* CaOCl (space group C2/m, monoclinic): r2SCAN+D3(BJ) enthalpy of formation -2.49 eV per atom
* ZrTi2Sn2Se10, neutral Vac_{Sn} defect in a sheet, 30-atom supercell: BEEF-vdW (remark: doubtful) workfunction 5.88 eV
* Y4AuGaO (space group P2_1/m, monoclinic), neutral Vac_{Y} defect (next to 1 Au and 1 O), 28-atom supercell: r2SCAN+SOC DOS near EF (about ±0.4 eV) 0.508 states/eV per atom
* In2PSb, (110) film, about 9 Å thick: GGA-PBEsol VBM depth below vacuum 4.90 eV
* Li2CoCrO4 (space group P2/m, monoclinic), Ni_{Co} defect, sublattice concentration 1/8: rMS-RPBEl total spin moment per cell 1.035 Bohr magnetons, largest local magnetic moment (spin contribution) 2.746 Bohr magnetons
* Pb2CdSe2Te (space group Immm, orthorhombic), (010)-oriented surface, 6.1-Å-thick slab: HSE06 hybrid DFT calculated bandgap 1.20 eV
* LaYSc2Cu4O8 (space group C2/m, monoclinic): GGA-PBEsol (remark: doubtful: it relaxed to a cell whose proportions differ from the given one's by over 8%) V/N 14.5 Å³ per atom
* Ta3Mo (space group Imma, orthorhombic), (110)-oriented surface, 7.9-Å-thick slab: GGA-PBEsol specific surface energy 3.07 J/m^2
* BaGaGeH (space group P3m1, trigonal): r2SCAN+D3(BJ) calculated bandgap 0.65 eV
* Sr3Mg3Ga8 (space group C2/m, monoclinic), neutral Vac_{Sr} defect (site 1 of 2), 28-atom supercell: DFT-LDA DOS near EF (about ±0.4 eV) 0.323 states/eV per atom
* Ti2RhC (space group R-3m, rhombohedral), N_{C} defect, sublattice concentration 1/7: HSE06 hybrid DFT DOS near EF (about ±0.4 eV) 0.440 states/eV per atom
* LaRuCo2 (space group R3m, rhombohedral), (11-20)-oriented surface, 6.2-Å-thick slab: r2SCAN meta-GGA magnetic moment per atom 1.07 Bohr magnetons per atom
* Sr3AsClBr2 (space group P4/mmm, tetragonal), neutral Br_{Cl} defect, 28-atom supercell, referenced to the pure elements: DFT-LDA (remark: doubtful: it includes the strain energy of another functional's geometry) E_f 0.16 eV
* Mg2C (space group Fm-3m), (111) surface, 15.7 Å film: GGA-PBEsol VBM depth below vacuum 3.03 eV
* Ti2Ru (space group I4/mmm, tetragonal), vanadium dopant on a titanium site, sublattice concentration 1/18: PET-OMAD-S (machine-learned potential) substitution energy E_sub 0.25 eV
* Sr2CeO4 (space group Pbam, orthorhombic), (010)-oriented surface, 15.4-Å-thick slab: GGA-PBEsol VBM depth below vacuum 4.17 eV
* W2S3Se (space group Cm, monoclinic), nanosheet, 2-layer: rev-vdW-DF2 calculated bandgap 1.20 eV
* ScZnGe (space group P63/mmc), As substituting for Ge, 1 in 12: SOGGA DOS near EF (about ±0.4 eV) 0.279 states/eV per atom
* Ni4Al (space group I4/m, tetragonal), (001)-oriented surface, 3.5-Å-thick slab: DFT-LDA workfunction 4.92 eV
* BaFeRhP2 (space group I-4m2), (100) surface, 7.7 Å film: r2SCAN meta-GGA workfunction 3.69 eV
* SrBeSbH (space group P3m1, trigonal), (11-20)-oriented surface, 8.4-Å-thick slab: HSE06 hybrid DFT calculated Eg (direct) 2.044 eV
* KAuSe (space group Cmcm, orthorhombic), (010)-oriented surface, 16.3-Å-thick slab: r2SCAN meta-GGA calculated bandgap 2.26 eV
* Ba2CaB2Se3S3 (space group P1): PET-OMAD-S (machine-learned potential) Hill shear modulus 16.48 GPa, E_VRH 43.17 GPa, highest Gamma-point phonon wavenumber of the calculated cell 846.9 cm-1, ΔE_mix vs. C2/m Ba2CaB2S6 and C2/m Ba2CaB2Se6 3.470 meV/atom, ν_VRH 0.309, longitudinal sound speed in the polycrystalline material 3.835 km/s
* HfIrCuAl (space group F-43m, cubic), (110)-oriented surface, 11.0-Å-thick slab: HSE06 hybrid DFT workfunction 4.14 eV
* Rb2SrZn2Se2S2 (space group Cm, monoclinic): MACE-MPA-0 (machine-learned potential) Hill shear modulus 12.88 GPa, E_VRH 32.77 GPa, highest Gamma-point phonon wavenumber of the calculated cell 271.0 cm-1, ΔE_mix vs. C2/m Rb2SrZn2S4 and C2/m Rb2SrZn2Se4 5.143 meV/atom, ν_VRH 0.272, longitudinal sound speed in the polycrystalline material 3.256 km/s
* Sc3GaAl2N6 (space group Pm, monoclinic), neutral Sc_{Al} defect (site 2 of 2), 24-atom supercell, referenced to the pure elements: r2SCAN meta-GGA E_f -1.55 eV
* Nb2GaC MAX phase (space group P63/mmc), Au substituting for Nb, 25% Au: r2SCAN meta-GGA a-axis lattice constant 3.215 angstrom, unit cell dimension c 13.19 angstrom, average distance from the dopant site to its 3 nearest neighbors 2.477 angstrom, change in average atomic volume 2.092 %
* Cd2SSe (space group P-4m2, tetragonal), Br_{Se} defect, sublattice concentration 1/8: r2SCAN+D3(BJ) substitution energy E_sub 0.69 eV
* ZrTaW14 (space group Cmmm), neutral W vacancy (site 2 of 6), 32-atom cell, from the pure elements: GGA-PBEsol E_f 4.24 eV
* NbWS2Se2 (space group C2/m), sheet, 1 layer: rVV10 (remark: doubtful) workfunction 5.72 eV
* Sc2GaAl3N6 (space group P4mm, tetragonal), In_{Al} defect (site 3 of 3), sublattice concentration 1/12: PET-OMat-S (machine-learned potential) substitution energy E_sub 3.29 eV
* YbRu2Ge2 (space group I4/mmm, tetragonal), (100)-oriented surface, 8.4-Å-thick slab: r2SCAN-L workfunction 4.23 eV